Simulation summary

Compound & System & Functional & Remark & Result \\
\hline
amorphous indium-zinc oxide (5:1 In:Zn) & O atom (bonded to 3 In and 1 Zn; 3.31 Å from the defect) at an O vacancy (charge +2; the missing O was bonded to 4 In; nearest metals In at 2.3 Å, In at 2.7 Å, In at 2.7 Å, In at 2.9 Å and In at 3.5 Å) & LAK on r2SCAN geometries & such values missed their lab check; a learned potential made the glass; includes a lasting rearrangement of the glass & ¹⁷O NMR quadrupolar coupling parameter C_Q 3.12 MHz \\
amorphous In-Ga-Zn-O (In:Ga:Zn = 2:1:3) & O atom (bonded to 2 In and 3 Zn; to 1 In and 3 Zn without the defect; 3.71 Å from the defect) at an O vacancy holding one H (charge -1; as H on metal; the missing O was bonded to 1 Ga and 3 Zn; nearest metals Ga at 1.8 Å, Zn at 1.9 Å, Zn at 2.5 Å, Zn at 2.9 Å and Zn at 3.3 Å) & HSE06 on r2SCAN geometries & such values missed their lab check; a learned potential made the glass; it may ionize in a larger cell; metals trap two of the electrons, and in HSE06 such forms are almost never as stable as charge +1 & ¹⁷O NMR quadrupolar coupling parameter C_Q 1.48 MHz \\
amorphous In-Ga-Zn-O (In:Ga:Zn = 1:1:2) & O atom (bonded to 1 In, 1 Ga and 1 Zn at 1.82 to 2.26 Å), defect-free, quenched sample 7 & r2SCAN with semicore states & such values missed their lab check; a learned potential made the glass & ¹⁷O NMR quadrupolar coupling parameter C_Q 5.51 MHz \\
amorphous Ga-Zn oxide (Ga:Zn = 5:1) & O atom (bonded to 3 Ga; 3.66 Å from the defect) at an O vacancy holding two H (charge 0; as two H on metals; the missing O was bonded to 3 Ga; nearest metals Ga at 1.7 Å, Ga at 1.9 Å, Ga at 2.1 Å, Zn at 2.9 Å and Ga at 3.0 Å) & r²SCAN & such values missed their lab check; a learned potential made the glass & ¹⁷O NMR quadrupolar coupling parameter C_Q 4.83 MHz; EFG asymmetry parameter η 0.36 \\
amorphous indium-gallium oxide (1:1 In:Ga) & O atom (bonded to 1 In and 3 Ga at 1.88 to 2.25 Å), defect-free, quenched sample 6 & LAK on r2SCAN geometries & such values missed their lab check; a learned potential made the glass & ¹⁷O NMR quadrupolar coupling parameter C_Q 2.72 MHz \\
amorphous In-Ga-Zn oxide (In:Ga:Zn = 1:4:1) & O atom (bonded to 1 In and 2 Ga; 3.35 Å from the defect) at an O vacancy holding one H (charge +1; as H on metal; the missing O was bonded to 3 Ga; nearest metals Ga at 1.7 Å, Ga at 1.9 Å, Ga at 2.4 Å, Ga at 3.6 Å and Ga at 3.8 Å) & HSE06 on r2SCAN geometries & such values missed their lab check; a learned potential made the glass & ¹⁷O NMR quadrupolar coupling parameter C_Q 4.51 MHz \\
a-InGaZnO$_{4}$ model prepared by cooling at 3 K/ps & O atom (bonded to 2 In and 2 Zn; 3.94 Å from the defect) at an O vacancy (charge +2; the missing O was bonded to 2 In, 1 Ga and 1 Zn; nearest metals Zn at 2.3 Å, Ga at 2.3 Å, In at 2.4 Å, In at 2.4 Å and Zn at 3.7 Å) & HSE06 on r2SCAN geometries & such values missed their lab check; a learned potential made the glass & ¹⁷O NMR quadrupolar coupling parameter C_Q -1.46 MHz \\
amorphous indium-gallium oxide (1:5 In:Ga) & O atom (bonded to 1 In and 2 Ga; 3.64 Å from the defect) at interstitial H (charge -1; as a hydroxyl; nearest metals Ga at 2.4 Å, In at 2.6 Å, Ga at 2.6 Å, Ga at 2.9 Å and In at 3.2 Å) & HSE06 on r2SCAN geometries & such values missed their lab check; a learned potential made the glass; metals trap two of the electrons, and in HSE06 such forms are almost never as stable as charge +1; includes a lasting rearrangement of the glass & ¹⁷O NMR quadrupolar coupling parameter C_Q 5.80 MHz \\